DFT results

1. chalcopyrite CdGeAs2, Te_Cd center, 1/8 substitution: DFT-PBEsol energy of substitution 1.69 eV
2. SnYBa2O6 [Fm-3m], F_O center, 1/18 substitution: DFT (LDA) (remark: doubtful: it includes the strain energy of another functional's geometry) energy of substitution -3.25 eV
3. Mo2W3Ta2 [C2/m], Ti_Ta center, 1/8 substitution: DFT-HSE06 (remark: doubtful: it includes the strain energy of another functional's geometry) energy of substitution 0.30 eV
4. Sn3Pd12Ca [P4/mmm], Pb_Sn center (site 2 of 2), 1/6 substitution: PET-MAD-S 1.6 (machine-learned potential) energy of substitution 0.78 eV
5. Hf2Ge [I4/mcm], Nb_Hf center, 1/16 substitution: DFT-PBEsol energy of substitution 0.31 eV
6. orthorhombic Al<sub>2</sub>Th<sub>2</sub>C<sub>3</sub> [Pnnm], Ba substitutional on Th, 1/8 substitution: AM05 (remark: doubtful: it includes the strain energy of another functional's geometry) energy of substitution 3.59 eV
7. Cu2NiO4 [Fddd], Co_Ni center, 1/4 substitution: DFT-r2SCAN energy of substitution -0.94 eV
8. Cd3SeTe2 [Cm], As_Te center (site 3 of 4), 1/12 substitution: DFT (LDA) (remark: doubtful: it includes the strain energy of another functional's geometry) energy of substitution 1.36 eV
9. Sn2Ge3Si3 [Amm2], Al_Sn center, 1/8 substitution: PET-OMat-S (machine-learned potential) energy of substitution -0.05 eV
10. 1T-HfS2 [P-3m1], Re substituting for Hf, 1 in 9: DFT (LDA) (remark: doubtful: it includes the strain energy of another functional's geometry) energy of substitution 4.92 eV
11. Ir5Hf3B2 [P4/mbm], Co_Ir center (4-fold site), 1/20 substitution: MACE-MPA-0 (machine-learned potential) energy of substitution -0.10 eV
12. HgTe [P3221], Mg substituting for Hg, 1 in 12: MACE-MPA-0 (machine-learned potential) energy of substitution -1.19 eV
13. RhLaP [I41md], C_P center, 1/10 substitution: DFT-HSE06 (remark: doubtful: it includes the strain energy of another functional's geometry) energy of substitution 3.48 eV
14. GaIn8Ca2 [Cmmm], Ge_In center (site 3 of 3), 1/24 substitution: DFT (LDA) (remark: doubtful: it includes the strain energy of another functional's geometry) energy of substitution 0.35 eV
15. D019 SnTi3, vanadium dopant on a Sn site, 1/6 substitution: r2SCAN+D3(BJ)+SOC energy of substitution 1.97 eV
16. Sn2Ge3S2Se3 [Cm], Ga substituting for Ge (site 1 of 3), 1 in 9: DFT (LDA) (remark: doubtful: it includes the strain energy of another functional's geometry) energy of substitution -0.06 eV